Computed values

Zr2TiSi2 [P4/mbm], (100) surface, 6.8 Å film | HISS | work function 3.48 eV
Sb3Se4 [R-3m], V_Se^0 center (6-fold site), 49-atom cell, Se-rich | TM (remark: doubtful: it includes the strain energy of another functional's geometry) | formation energy -0.94 eV
Mn2WReTa4 [Pmm2] | MACE-MPA-0 (machine-learned potential) | bulk modulus 301 GPa
CaSrSSe [R3m], V_S^0 center, 28-atom cell, from the pure elements | mBEEF (remark: doubtful: it includes the strain energy of another functional's geometry) | formation energy 5.27 eV
Al2Cu2PtRhTi2 [P-4m2], V_Pt^0 center, 32-atom cell | rev-vdW-DF2 | density of states within about 0.4 eV of the Fermi level 0.622 states/eV per atom
barium thiosilicate [P2_1/m] | r2SCAN | lattice constant a 6.676 Å | lattice constant b 6.777 Å | lattice constant c 8.933 Å
PoBiBr [P3m1] | rVV10 | volume 36.5 Å³ per atom
PdSeICl [P-1], 2D form, 1 layer | HSEsol | calculated band gap 2.01 eV
InGaPSb [P3m1] | r2SCAN | calculated band gap 0.00 eV
Zn3MgSi2O8 [Imm2], V_O^0 center (next to 1 Mg, 2 Si and 1 Zn), 28-atom cell, from the pure elements | MACE-MPA-0+D3(BJ) (machine-learned potential) | formation energy 6.63 eV
CuAu3Mg4 [R-3m] | HSE06 | calculated band gap 0.00 eV
La5Si2Te [Fmmm], V_Te^0 center, 32-atom cell | PBEsol | density of states within about 0.4 eV of the Fermi level 1.140 states/eV per atom
InBi2ScO6 [R3] | MACE-MPA-0+D3(BJ) (machine-learned potential) | elastic constant C44 42.90 GPa | Poisson's ratio (Hill average) 0.327
ZnNiGd [P31m], Ag_Ni center (9-fold site), 1 in 9 | PBEsol | substitution energy 0.46 eV
Na2Li2IrO4 [C2/m], (001) surface, 12.0 Å film | PBEsol | largest spin moment on one atom 0.516 μB
NiFe8Y3 [R-3m], V_Fe^0 center (6-fold site), 36-atom cell | r²SCAN+rVV10 | density of states within about 0.4 eV of the Fermi level 0.698 states/eV per atom | spin polarisation near the Fermi level -48.18 % | net spin moment of the cell 53.04 μB | largest spin moment on one atom 2.801 μB
ilmenite-type lithium niobate, Ge_Li center, 1 in 8 | B3LYP | calculated widest gap near the Fermi level 2.704 eV | calculated gap between filled and empty levels 0.000 eV | net spin moment of the cell 1 μB | largest spin moment on one atom 0.133 μB [lab value: undoped LiNbO3 (trigonal, R3c): band gap 4.2 eV (single crystal)]
Ru3Ti2Sc [P4/mmm], V_Sc^0 center, 54-atom cell | HSEsol (remark: doubtful) | density of states within about 0.4 eV of the Fermi level 0.326 states/eV per atom
La2RhSi3 [P6/mmm], Ge substituting for Si, 1 in 12 | optB88-vdW | density of states within about 0.4 eV of the Fermi level 0.462 states/eV per atom
Pt10SeS7 [P1] | PET-MAD-S 1.6 (machine-learned potential) | bulk modulus 149 GPa
Zn3Hg2S5 [Cm], Al_Zn center (site 3 of 3), 1 in 9 | vdW-DF-C09 (remark: doubtful: it includes the strain energy of another functional's geometry) | substitution energy -0.05 eV
MgCrO3 [R-3], (0001) surface, 9.1 Å film | LDA | work function 6.36 eV
tau-MnAl [P4/mmm], Sc substituting for Al, 1 in 16 | r2SCAN | lattice constant a 2.757 Å | lattice constant c 3.590 Å | mean distance from the doped site to its 12 nearest neighbours 2.734 Å | change in volume per atom 1.758 %
SnGe7 [Pm], V_Ge^0 center (site 11 of 14), 32-atom cell | PBEsol | density of states within about 0.4 eV of the Fermi level 0.209 states/eV per atom